## TiRu6Si5 (Cmmm), (010) surface, 12.4 Å film
DFT-r2SCAN results
remark: doubtful
average DOS within approximately ±0.2 eV of the Fermi level: 0.276 states/eV per atom

## CaY2O2 (I4/mmm, tetragonal), (100) face, 5.8 Å film
r2SCAN+D3(BJ) results
remark: doubtful
average DOS within approximately ±0.2 eV of the Fermi level: 0.483 states/eV per atom

## BaIrPtGa2 (P4/nmm, tetragonal), (100) face, 10.9 Å film
DFT-PBEsol results
average DOS within approximately ±0.2 eV of the Fermi level: 0.504 states/eV per atom

## InGa3S4 (R3m), neutral In-on-S antisite (site 2 of 4), 32-atom cell, from the pure elements
r2SCAN+D3(BJ) results
remark: doubtful
E_form: 3.36 eV

## RuIn3 (P4_2/mnm, tetragonal), (100) face, 14.0 Å film
DFT-r2SCAN results
calculated band gap: 0.00 eV

## Sc3Ru2PdIn3 (P-62m), (10-10) surface, 13.2 Å film
DFT-r2SCAN results
surface energy: 1.42 J/m^2

## RbCl2F (P4/mmm, tetragonal)
DFT-PBEsol results
remark: doubtful
hole eff. mass (directional harmonic avg.): 2.267 m_0

## La2Rh4Ge3Si (P-4m2, tetragonal), neutral Ge monovacancy (4-fold site), 40-atom cell, from the pure elements
r2SCAN+SOC results
remark: doubtful: it includes the strain energy of another functional's geometry
E_form: 1.65 eV

## RhPt2Sn4 (C2/m, monoclinic)
DFT-r2SCAN results
average DOS within approximately ±0.4 eV of the Fermi level: 0.341 states/eV per atom

## RuSeTe (P2_1/c, monoclinic), (100) face, 12.3 Å film
optB86b-vdW results
ionization potential (IP): 4.80 eV

## AlCu (P2_1/m, monoclinic), (010) face, 8.0 Å film
MS-PBEl results
average DOS within approximately ±0.2 eV of the Fermi level: 0.328 states/eV per atom

## Mg2SSe (Pmmn, orthorhombic), (010) face, 16.0 Å film
DFT-HSE06 results
calculated band gap: 2.86 eV

## SnGe (P-4m2, tetragonal), neutral Cu interstitial, 32-atom cell
DFT-PBEsol results
average DOS within approximately ±0.4 eV of the Fermi level: 0.173 states/eV per atom

## HfTa2MoC3 (R3m), Nb substituting for Ta (site 1 of 2), 1 in 8
DFT-PBEsol results
ΔE_sub: 0.17 eV

## Ni3AgSn2Sb (Cm, monoclinic), (010) face, 4.1 Å film
DFT-r2SCAN results
work function Φ: 4.44 eV

## CuAu-ordered copper indium sulfide (P-4m2, tetragonal), Ge-for-S substitution, 1 in 16
DFT-PBEsol results
ΔE_sub: 2.33 eV

## V3Fe2 (P4/mmm), (110) surface, 4.1 Å film
PBEsol+DMFT results
largest local d moment surviving at long times in the paramagnet: 0.523 μB
instantaneous d-shell moment (maximum over sites): 1.997 μB
m*/m_band: 1.422

## Ti2NbIn (Fm-3m)
DFT-r2SCAN results
lattice constant a: 6.595 angstrom

## WCrB (Pnma, orthorhombic), (001) face, 10.6 Å film
DFT-PBEsol results
surface energy: 3.92 J/m^2

## FeNi5 (Cmmm, orthorhombic), (010) face, 10.4 Å film
DFT (LDA) results
average DOS within approximately ±0.2 eV of the Fermi level: 1.042 states/eV per atom
largest local magnetic moment (spin contribution): 2.739 μB

## YFeAl4 (Pmma, orthorhombic), (001) face, 20.0 Å film
r2SCAN+rVV10 results
average DOS within approximately ±0.2 eV of the Fermi level: 0.495 states/eV per atom

## CoSn, (10-10) film, about 10 Å thick
vdW-DF-C09 results
work function Φ: 4.19 eV

## Hf2Ir (I4/mmm, tetragonal)
DFT-PBEsol results
average DOS within approximately ±0.2 eV of the Fermi level: 0.641 states/eV per atom
mean Fermi speed: 4.057 10⁵ m/s

## Zr4CoAg (P4/mmm, tetragonal), (110) face, 9.0 Å film
DFT-PBEsol results
surface energy: 1.80 J/m^2

## Ga7AlP3As5 (Cm, monoclinic), Te-for-As substitution (site 4 of 5), 1 in 10
TM results
calculated width of the largest electronic gap close to EF: 1.089 eV
calculated gap between the highest occupied and lowest unoccupied levels: 0.000 eV

## PtPdZn4 (C2/m, monoclinic)
DFT-r2SCAN results
V/N: 14.0 Å3/atom

## SrMg4Y3 (P4/mmm, tetragonal), Cd-for-Mg substitution, 1 in 16
PET-OMat-S (machine-learned potential) results
ΔE_sub: -0.56 eV

## InGa2N2As (P3m1, trigonal), (11-20) face, 3.6 Å film
DFT-r2SCAN results
electron affinity: 3.45 eV

## V2MoPd (P4/mmm, tetragonal), (110) face, 6.5 Å film
HSE12s+SOC results
work function Φ: 4.52 eV

## RuCuZn2 (R-3m)
r2SCAN+D3(BJ) results
mean Fermi speed: 4.905 10⁵ m/s

## Al2Sn4O11 (P-1, triclinic)
rev-vdW-DF2 results
electron effective mass m*: 0.26 m_0

## Sm2Ti2O5S2 (I4/mmm, tetragonal), (101) face, 3.7 Å film
MACE-MPA-0 (machine-learned potential) results
surface energy: 0.72 J/m^2